Crystal & Case & Functional & Remark & Nearest-neighbour distance d_NN of Nb (neighbour: N), charge -2 [Å] & Nb dopant offset from the lattice site at q = -2 [Å] & Nearest-neighbour distance d_NN of Nb (neighbour: N), charge -4 [Å] & Nb dopant offset from the lattice site at q = -4 [Å] & Nearest-neighbour distance d_NN of Nb (neighbour: N), charge -5 [Å] & Nb dopant offset from the lattice site at q = -5 [Å] \\
\hline
β-Si3N4 & Nb atom occupying a Si lattice site & DD-RSH-CAM & this charge state isn't settled & 2.00 & 0.42 & 1.78 & 0.79 & 1.83 & 0.65 \\